DFT results

GGA-PBEsol predicts that the (11-20) face of Al$_{3}$InAs$_{3}$Sb [R3m] (10.4 Å thick layer) has an ionisation energy of 5.01 eV.

r²SCAN gives BiSbSi$_{3}$S$_{9}$ [P6$_{3}$] a harmonic mean of the directional hole effective masses of 1.227 m₀.

r²SCAN gives Ga$_{3}$Zr$_{5}$ [P6$_{3}$/mcm] a density of states within about 0.4 eV of the Fermi energy of 0.870 states/eV per atom.

HSE gives In4Ga [P-1] a calculated band gap of 0.00 eV.

HSE predicts that the (11-20) surface of AgNiS2 [P63/mmc] (8.3 Å film) has a calculated band gap of 0.00 eV.

r2SCAN+D3(BJ) predicts that the (110) surface of Pd7SnP2 [Fmmm] (4.0 Å film) (remark: doubtful: it includes the strain energy of another functional's geometry) has a surface energy per unit area of 1.55 J m⁻².

GGA-PBEsol predicts that iron incorporated on the cobalt sublattice (Fe$_{Co}$) in Ni$_{2}$CoMn [P4/mmm] (25% Fe doping) has a density of states within about 0.4 eV of the Fermi energy of 1.313 states/eV per atom, a spin polarization near E$_{F}$ of 16.43 %, a M$_{tot}$ per cell of 19.56 μB and a maximum local spin moment of 2.595 μB.

r2SCANh predicts that AlPtCoTi [R3m] has a calculated maximum gap around the Fermi energy of 0.642 eV, a calculated E$_{gap}$ (HOMO-LUMO) of 0.642 eV and a maximum local spin moment of 1.803 μB.